MACE-MPA-0 (machine-learned potential) gives yttrium disulfide [C2/m] (lattice fixed to that of LuS2) a GH of 22.82 GPa, a Hill-averaged Young's modulus of 62.95 GPa, a Poisson's ratio (Voigt–Reuss–Hill average) of 0.379, a polycrystalline longitudinal elastic wave velocity vl of 5.498 km/s, a speed of sound (shear waves, polycrystal) of 2.426 km/s and a Debye temperature from elastic constants of 291.7 K.